## wolframite-type magnesium tungstate in #13, H_i center
DD-RSH-CAM results
remark: further charges may be stable
transition level ε(1+/0) measured from the VBM: 4.64 eV
transition level ε(1+/0) measured down from the CBM: 1.53 eV

## dolomite-type barium titanium borate, H_i center
r2SCAN with HSE06 band edges results
remark: The perfect crystal gains by a distortion that a defect or a carrier set off in another calculation, so it is probably unstable at 0 K, and these numbers are for the undistorted form
transition level ε(1+/0) measured from the VBM: 3.24 eV
transition level ε(1+/0) measured down from the CBM: 1.00 eV

## yttrium orthosilicate in #14, H_i center
HSE06 results
transition level ε(1+/1-) measured from the VBM: 4.21 eV
transition level ε(1+/1-) measured down from the CBM: 2.30 eV

## CdCuAgGeSe4 in #82, V_Ag center
r2SCAN+rVV10 with HSE06 band edges results
transition level ε(0/1-) measured from the VBM: 0.05 eV
transition level ε(0/1-) measured down from the CBM: 0.76 eV

## Cu2GaBS4 in I-4, Cu vacancy, site 2c at 0 0.5 0.25
HSE06 results
transition level ε(0/1-) measured from the VBM: 0.17 eV
transition level ε(0/1-) measured down from the CBM: 2.91 eV

## gallium antimonide, Be_Ga–V_Sb
HSE06 results
transition level ε(2+/0) measured from the VBM: 0.11 eV
transition level ε(2+/0) measured down from the CBM: 0.65 eV

## barium metaniobate in #55, V_Ba center
r2SCAN with HSE06 band edges results
transition level ε(2+/1+) measured from the VBM: 0.62 eV
transition level ε(2+/1+) measured down from the CBM: 3.46 eV

## potassium triniobate in #63, Mo_Nb center, 8f site at (0, 0.37, 0.06)
HSE06 results
transition level ε(1+/0) measured from the VBM: 2.99 eV
transition level ε(1+/0) measured down from the CBM: 1.13 eV